| Compound | Space group | Case | Theory | Remark | E_form [eV] |
|---|---|---|---|---|---|
| Ti₄Nb₃Pd | Pmmm, #47 | neutral Nb vacancy (V_Nb) (8-fold site), 32-atom cell, from the pure elements | hybrid DFT (HSE06) | doubtful: it includes the strain energy of another functional's geometry | 1.25 |
| SrAg₉Zn₃ | P1̄, #2 | neutral Sr self-interstitial (Srᵢ), 26-atom cell, from the pure elements | hybrid DFT (HSE06) | doubtful: it includes the strain energy of another functional's geometry | 2.38 |